{"compound": "α-cristobalite SiO2(101) with 4.9 single silanols per nm²", "system": "band of the Si-O stretch of OH bonded to Si (mixed with the motion of the slab's own bonds; bend of OH bonded to Si; the higher in wavenumber of 2 such; 2 modes per cell) at the reacting site after the step O-H* + SiMe2(NMe2)2 → O-SiMe2(NMe2)* + HNMe2, 1.6 nm² cell", "method": "r²SCAN+rVV10", "remark": "the product may have lower forms", "average length of the stretching bonds [angstrom]": 1.618, "Cartesian IFC between the bonded atoms in the bond direction [eV/Å²]": 26.9, "weight of the assigned motion in the band [%]": 65}